Formula  Case  Functional  Shortest Rh-Rh bond length in the cluster [Å]  Shortest interatomic distance to O in the surface [Å]  Bader net charge on the supported cluster (positive = electron-deficient) [e]  m$_s$ of the cluster (Hirshfeld, net) [μB]  Cluster–substrate binding energy excluding the relaxation of the detached cluster (positive = bound) [eV]
Rh_6/h-La$_2$O$_3$(0001) (bare)  minimum-energy piled-up or vertical arrangement  r2SCAN+rVV10  2.41  2.02  -0.07  3.9  7.55